Calculated properties

GeSi2 (space group C2/m, monoclinic), biaxially strained by +3% in the (001) plane, cell otherwise fixed; PET-MAD-S 1.6 (machine-learned potential); lowest zone-centre optic mode frequency (negative when imaginary): 115.5 1/cm
Co2NiSi6 (space group I4/mmm), +2.4% biaxial strain in the (001) plane; PET-OMat-S (machine-learned potential); lowest zone-centre optic mode frequency (negative when imaginary): 118.2 1/cm
PbSi3C2Ge2 (space group P3m1, trigonal); revPBE+D3(BJ); lowest zone-centre optic mode frequency (negative when imaginary): 50.99 1/cm
TaNb2WP4 (space group R3m, rhombohedral); PET-OMAD-S (machine-learned potential); lowest zone-centre optic mode frequency (negative when imaginary): 74.72 1/cm
NaGaTe2 (space group I4/mcm, tetragonal); PBEsol; lowest zone-centre optic mode frequency (negative when imaginary): 60.59 1/cm
silver cobalt oxide (space group R-3m, rhombohedral), strained +1.5% in shear between [0001] and [11-20]; PET-OMat-S+D3(BJ) (machine-learned potential); lowest zone-centre optic mode frequency (negative when imaginary): 89.83 1/cm
cubic calcium fluoride, uniaxially strained by +0.75% along [110]; PBE; lowest zone-centre optic mode frequency (negative when imaginary): 233.0 1/cm
Ru2Co3Ni5 (space group P-6m2, hexagonal); SevenNet-0 (machine-learned potential); lowest zone-centre optic mode frequency (negative when imaginary): 32.02 1/cm